Calculations on Ca3AuAl3Ge2 (P31m) with HSEsol yield a density of states within about 0.4 eV of the Fermi level of 0.144 states/eV per atom.